DFT results

PBEsol, on the structure from r²SCAN+rVV10 predicts that Cs2SiSb2 [No. 72] has a PBEsol high-frequency dielectric constant of 7.46.